Formula & Symmetry & Case & Functional & Calculated VBM–CBM gap [eV] \\
\hline
PdMgF$_{6}$ (10$\bar{1}$0) surface & R$\bar{3}$, No. 148 & film thickness 4.3 Å & HISS & 1.85 \\
NiLaGe (11$\bar{2}$0) surface & P6$_{3}$/mmc, No. 194 & film thickness 8.2 Å & HSE & 0.00 \\